Simulation summary

When interstitial In in amorphous Si3N4 (in charge state +1, EF = (E_VBM + E_CBM)/2, averaged over the most favourable site per cell) is calculated with DFT-r2SCAN (remark: not checked against measurements; a learned potential made the glass; the guest binds to a flaw of the glass in some cells; the glass settled further in some cells), the solution energy with bulk indium as the reference state is 1.45 eV and the solution energy (atomic In reference) is -0.95 eV. We ran HSE06 on r2SCAN geometries on an extra magnesium atom in CH2-bridged organosilicate glass (SiCOH) with a CH2 bridge fraction of 0.25 (in charge state +2, EF = (E_VBM + E_CBM)/2, averaged over the most favourable site per cell) (remark: not checked against measurements; the glass is a bond-switching model) and found that its solution energy (atomic Mg reference) is -0.60 eV. We ran r2SCAN+rVV10 on rescaled r2SCAN geometries on the bound O–vacancy pair, with the vacancy on the Ta site, in TaN (tantalum nitride) [P-62m, no. 189] (energetically most favorable Ta site, O adjacent to 3 Ta and 6 N, including the cost of creating the vacancy, relative to gas-phase O2 and elemental Ta) (remark: not checked against measurements) and found that its E_sol (no ZPE) is 0.65 eV and its zero-point-corrected dissolution energy (zero-point term from r²SCAN) is 0.71 eV. When a Ta-for-Ti substitution in TiAl3 (titanium trialuminide) [I4/mmm, no. 139] is calculated with optB86b-vdW on r2SCAN geometries (remark: not checked against measurements), the E_sol(Ta), μ_Ta = E_bulk(Ta), μ_Ti = E_bulk(Ti) is 0.26 eV. We ran DFT-r2SCAN on an extra La atom in amorphous SiO2 (charge +1, Fermi level at mid-gap, mean over cells' lowest sites) (remark: not checked against measurements; a learned potential made the glass) and found that its solution energy with bulk lanthanum as the reference state is -1.53 eV and its solution energy (atomic La reference) is -5.46 eV. We ran r2SCAN+rVV10 on r2SCAN geometries on an Ru-atom interstitial in amorphous SiCN:H film material with hydrogen concentration of 39 at.% (in charge state -1, EF = (E_VBM + E_CBM)/2, averaged over the most favourable site per cell) (remark: not checked against measurements; the glass is a bond-switching model) and found that its solution energy with bulk ruthenium as the reference state is 2.86 eV and its solution energy (atomic Ru reference) is -3.81 eV. When interstitial Ta in amorphous Ta50Si20N30 (atom relaxed after insertion at the largest voids, unweighted mean over sites) is calculated with RPBE on r2SCAN geometries (remark: not checked against measurements; a learned potential made the glass), the solution energy with bulk tantalum as the reference state is 0.09 eV. When a substitutional Ag dopant in Re (rhenium) [P63/mmc, no. 194] is calculated with optB86b-vdW on r2SCAN geometries (remark: not checked against measurements), the impurity formation energy of Ag with μ_Ag = E_bulk(Ag) is 1.73 eV. We ran PBEsol on r2SCAN geometries on a Cu-for-C substitution in Ta2C (tantalum hemicarbide) [P-3m1, no. 164] (Δμi ≤ 0 and vacancy E_f ≥ 0 as the only bounds on the rich limits, no limits from other compounds) (remark: not checked against measurements) and found that its defect formation energy of dissolved Cu, Ta-rich chemical potentials, bulk Cu reference is 3.87 eV and its defect formation energy of dissolved Cu, C-rich chemical potentials, bulk Cu reference is 5.87 eV. When interstitial Si in amorphous Ta50C25N25 (atom relaxed after insertion at the largest voids, unweighted mean over sites) is calculated with DFT-r2SCAN (remark: not checked against measurements; a learned potential made the glass; the glass settled further at some sites), the solution energy with bulk silicon as the reference state is 0.67 eV. We ran DD-PBE0 on r2SCAN geometries on interstitial K in amorphous SrTiO3 (in charge state +1, EF = (E_VBM + E_CBM)/2, averaged over the most favourable site per cell) (remark: not checked against measurements; a learned potential made the glass) and found that its solution energy (atomic K reference) is -2.45 eV. When Pt on Al's site in CuAl2 [I4/mcm] (rich limits set by the pure elements or spontaneous vacancies, ignoring other compounds) is calculated with DFT-r2SCAN (remark: not checked against measurements), the defect formation energy of dissolved Pt, Cu-rich chemical potentials, bulk Pt reference is -1.13 eV and the defect formation energy of dissolved Pt, Al-rich chemical potentials, bulk Pt reference is -0.90 eV.